Computed values

optB88-vdW//rev-vdW-DF2 run on NH2(ads) on Ru(10-15) (remark: the same calculation in rev-vdW-DF2 missed its lab check) finished: formation energy (against NH3(g) and H2(g)) = -1.29 eV
hybrid DFT (HSE06) run on interstitial O in amorphous In-Ga oxide (In:Ga = 1:5), at a site where it rests at charge 0 as a peroxide ion, with O bonded to Ga at 1.88 Å, Ga at 1.96 Å, and O bonded to Ga at 1.87 Å, Fermi level at the conduction band minimum, against ½O2 (remark: a learned potential made the glass; not checked against measurements, and a related check on crystals missed; one site in one model) finished: formation energy (charge 0) = 1.24 eV, formation energy (charge -2) = -1.17 eV
DD-PBE0 run on N on O's site in amorphous In-Ga-Zn oxide (In:Ga:Zn = 2:2:1), at an O site originally bonded to Ga at 1.86 Å, Ga at 1.92 Å, In at 2.17 Å, Fermi level at the conduction band minimum, against ½N2 and ½O2 (remark: a learned potential made the glass; not checked against measurements, and a related check on crystals missed; a single hole may be bound too weakly; one site in one model) finished: formation energy (charge 0) = 4.62 eV
DFT (r2SCAN) run on O-site N dopant in low-density a-InGaZnO4 (4.75 g/cc), oxygen position formerly bound to gallium (1.86 Å) and zinc (1.96, 2.00, 2.07 Å), electron chemical potential at the CBM, atomic references ½N2 and ½O2 (remark: a learned potential made the glass; not checked against measurements, and a related check on crystals missed; a single hole may be bound too weakly; one site in one model) finished: formation energy (charge 0) = 4.74 eV
r2SCAN+rVV10//rev-vdW-DF2 run on atomic H adsorbed on Al-terminated θ-CuAl2(001) precovered with 4.1 CH3 per nm², periodic surface cell of 1.46 square nanometres (remark: the same calculation in rev-vdW-DF2 missed its lab check on clean surfaces; the surface itself rearranges) finished: formation energy (against H2(g)) = -0.32 eV, change in adsorption energy from the clean surface (positive if weaker) = -0.25 eV
RPBE//rev-vdW-DF2 run on TaHBr4 on the Al-terminated (110) surface of Al3Ta (remark: the same calculation in rev-vdW-DF2 missed its lab check) finished: formation energy (against Ta(s), HBr(g) and H2(g)) = -4.30 eV
hybrid DFT (HSE06) run on fluorine incorporated in place of oxygen in an amorphous oxide of In, Ga and Zn in the atomic ratio 2:3:1, O position, pre-defect bond distances (Å): 1.91 (Ga), 1.95 (Zn), 1.98 (Zn), 2.20 (In), EC − EF = 0, ref. ½F2 and ½O2 (remark: a learned potential made the glass; not checked against measurements; one site in one model; the ion has left its site, so it's more like an interstitial near a neutral vacancy) finished: formation energy (charge -1) = 0.57 eV
r2SCAN+rVV10//rev-vdW-DF2 run on Ta(CH3)3Cl adsorbed on N-terminated ε-TaN(10-11) (remark: the same calculation in rev-vdW-DF2 missed its lab check; some starts fell apart, so it may be short-lived) finished: formation energy (against Ta(s), CH4(g), HCl(g) and H2(g)) = -1.79 eV